First-principles data

At the r²SCAN level, the TiVO4 (100) surface (I-4m2, #119) (3.8 Å film) shows a largest single-site spin moment (m_max) of 0.684 μB.